First-principles data

SevenNet-0 (machine-learned potential) gives CoIr2Nb in No. 123 a Hill shear modulus of 66.13 GPa, a Young's modulus (Voigt–Reuss–Hill average) of 183.6 GPa, an elastic stiffness c11 of 331.0 GPa, an elastic stiffness c12 of 219.1 GPa, an elastic stiffness c13 of 244.7 GPa and an elastic stiffness c33 of 410.0 GPa.

SevenNet-0 (machine-learned potential) predicts that NiIr6Ru in No. 123 has a Hill shear modulus of 70.06 GPa, a Young's modulus (Voigt–Reuss–Hill average) of 196.2 GPa, an elastic stiffness c11 of 390.7 GPa, an elastic stiffness c12 of 295.4 GPa, an elastic stiffness c13 of 296.7 GPa and an elastic stiffness c33 of 382.5 GPa.

vdW-DF3-opt2 gives PbHgNaSb in No. 216 a Hill shear modulus of 9.89 GPa, a Young's modulus (Voigt–Reuss–Hill average) of 27.16 GPa, an elastic stiffness c11 of 50.38 GPa, an elastic stiffness c12 of 28.22 GPa, an elastic stiffness c44 of 9.17 GPa and a Poisson's ratio (Voigt–Reuss–Hill average) of 0.373.

PET-OMat-S (machine-learned potential) predicts that HgCdMgS3 in No. 21 has a Hill shear modulus of 17.99 GPa, a Young's modulus (Voigt–Reuss–Hill average) of 48.44 GPa, a maximum zone-centre vibrational frequency of the computational cell of 333.2 cm⁻¹, a configurational energy (Imm2 ordering taken as zero) of 0.391 meV/atom, a Poisson's ratio (Voigt–Reuss–Hill average) of 0.346 and a longitudinal sound speed in the polycrystalline material of 4.020 km s⁻¹.

PET-OMAD-S (machine-learned potential) predicts that NbLi3O4 in No. 13 has a Hill shear modulus of 54.76 GPa, a Young's modulus (Voigt–Reuss–Hill average) of 137.2 GPa, a Poisson's ratio (Voigt–Reuss–Hill average) of 0.253, a longitudinal sound speed in the polycrystalline material of 6.438 km s⁻¹, a S-wave velocity of the polycrystalline material of 3.701 km s⁻¹ and a Debye temperature from elastic constants of 583.4 K.

CHGNet 0.3.0 (machine-learned potential) predicts that PdB2SiO6 in No. 148 has a Hill shear modulus of 41.50 GPa, a Young's modulus (Voigt–Reuss–Hill average) of 114.9 GPa, an elastic stiffness c11 of 327.4 GPa, an elastic stiffness c12 of 157.2 GPa, an elastic stiffness c13 of 108.6 GPa and an elastic stiffness c33 of 181.1 GPa.

MACE-MPA-0 (machine-learned potential) gives MoVTi3N5 in No. 160 a Hill shear modulus of 122.7 GPa, a Young's modulus (Voigt–Reuss–Hill average) of 317.5 GPa, an elastic stiffness c11 of 428.3 GPa, an elastic stiffness c12 of 165.6 GPa, an elastic stiffness c13 of 197.8 GPa and an elastic stiffness c33 of 340.1 GPa.

SevenNet-l3i5 (machine-learned potential) gives Ni2Al in I4/mmm a Hill shear modulus of 57.62 GPa, a Young's modulus (Voigt–Reuss–Hill average) of 157.7 GPa, an elastic stiffness c11 of 246.6 GPa, an elastic stiffness c12 of 154.9 GPa, an elastic stiffness c13 of 193.2 GPa and an elastic stiffness c33 of 225.3 GPa.